Simulation summary

We ran DFT-LDA on the (110) surface of AgCdIn (Fmmm) (9.3 Å film) and found that its calculated band gap is 0.00 eV.
We ran rev-vdW-DF2 on Mo-site Re in TiMoS4 (P-6m2) (1 of 4 replaced) and found that its density of states within about 0.4 eV of the Fermi level is 0.244 states/eV per atom.